Simulation summary

HSE06 ΔSCF on r2SCAN+rVV10 geometries run on hydroxylated monoclinic ZrO2(-111), with 4.5 bridging OH per nm², surface Zr atom (bonded to 6 O, and to Br of the adsorbate; 1.5 Å below the adsorbate-free surface's top heavy atom; one of 2 alike) beside the adsorbed product of the step O-H* + ZrBr4 → O-ZrBr3* + HBr, coverage 0.75 per nm² (remark: its lab check passed, but had no case like this; the product may have lower forms; less sure for a transition metal in a compound) finished: Zr 3d5/2 chemical shift referenced to the substrate's own Zr 3d5/2 line = -0.19 eV